DFT results

Crystal & Case & Method & Remark & Ge 2p binding energy shift with respect to the pristine bulk [eV] & Initial-state term of ΔE$_{B}$(Ge 2p) (defective minus perfect crystal) [eV] & Core-hole screening component of the germanium 2p XPS chemical shift vs. the defect-free crystal [eV] \\
\hline
Ge (germanium) & Hf on a lattice site, at the measured lattice, charge 0, atom: Ge with 3 Ge at 2.44 Å and 1 Hf at 2.60 Å, 2.6 Å from the defect & r2SCAN ΔSCF & such values missed their lab check; one k-point can split like atoms by about 0.3 eV & -0.52 & -0.49 & -0.03 \\